First-principles data

Formula  Space group  Method  Formation energy from the elements [eV per atom]
Al8La3Ca  P3m1, #156  r²SCAN  -0.5
CuInPuS3  Cmcm  r²SCAN  -1.1
Zn2AuLa  F-43m, #216  r²SCAN  -0.4
TaGa  Cmcm  r²SCAN  -0.3
ScCuSe2  P3m1, #156  r²SCAN  -1.3
PdCo5Se8  F-43m, #216  r²SCAN  -0.3
Sc3HfSb4  Cmmm  r²SCAN+rVV10  -1.0
CuTlF5  C2/c, #15  r²SCAN  -1.9